{"compound": "bare WC(0001), ending in W", "system": "ordered monolayer of the carboxylic acid C7H6O2 (R-COOH → RCOO* + ½ H2, R = phenyl)", "method": "optB88-vdW on rev-vdW-DF2 geometries", "remark": "this kind of calculation missed its lab check; at one density or more, a carboxylate has bent over, and binds through its carbon too; at one density or more, a ring has leant over, and binds through its carbons", "packing density with the lowest energy per molecule among 3.42, 3.9 and 4.55 [molecules/nm²]": 3.90}
{"compound": "pristine NiAl(110)", "system": "ordered monolayer of the phosphonic acid C4H11O3P (R-PO(OH)2 → RPO3* + H2, R = butyl)", "method": "rev-vdW-DF2", "remark": "this kind of calculation missed its lab check; at one density or more, the molecules pull a cation off the surface, and may etch it", "packing density with the lower energy per molecule (3.46 vs. 4.33) [molecules/nm²]": 3.46}
{"compound": "bare wurtzite ZnO(10-10)", "system": "ordered monolayer of the carboxylic acid C12H25NO2 (R-COOH → RCOO* + H*, R = 11-aminoundecyl, H* on a surface anion)", "method": "BEEF-vdW on rev-vdW-DF2 geometries", "remark": "this kind of calculation missed its lab check", "packing density with the lowest energy per molecule among 2.98, 3.98 and 4.47 [molecules/nm²]": 2.98}
{"compound": "bare CoSi2(111), ending in a Si-Co-Si trilayer", "system": "ordered monolayer of the thiol C10H5F17S (R-SH → RS* + ½ H2, R = 1H,1H,2H,2H-perfluorodecyl)", "method": "r²SCAN+rVV10 on rev-vdW-DF2 geometries", "remark": "this kind of calculation missed its lab check", "packing density with the lowest energy per molecule among 2.34, 2.73 and 3.28 [molecules/nm²]": 2.34}